First-principles data

Formula  Theory  Remark  Formation energy when neutral (from hcp Re, bcc Mo and solid Te) [eV]
substitutional Re–Te vacancy complex, with Re at the Mo site, in freestanding monolayer 2H-MoTe2  r2SCAN+rVV10  not checked against measurements  3.62